Calculated properties

diffusion of the Cu self-interstitial along the Σ5 (310)[001] symmetric tilt grain boundary in θ-CuAl2
functional: PBEsol
remark: not checked against measurements
E_seg relative to the same defect in bulk CuAl2 (negative = bound): -1.01 eV